Calculated properties

Formula  Case  Method  d_min(Zn-W) [Å]  Bader partial charge on the Zn solute [e]  Extra boundary-normal displacement of the grains compared with the clean boundary (positive = expansion) [Å]
Zn segregated to the Σ3 (112)[1-10] coherent twin STGB in body-centred cubic W  substitutional at W site, 1.36 solute atoms/nm²  DFT-r2SCAN  2.70  -0.07  -0.02